Computed values

- ordered Ga$_{0.2}$Al$_{0.8}$As (space group Cm): DFT (r2SCAN) a 13.31 Å, b lattice parameter 4.017 Å, lattice parameter c 9.829 Å, density ρ 4.011 g/cc, average distance from each atom to its closest neighbor 2.457 Å, conventional-cell β 119.5 °
- InGaAlP3 (space group P3m1), (11-20) surface, 4.0 Å film: PBE0@PBE E$_{vac}$ − E$_{CBM}$ 3.04 eV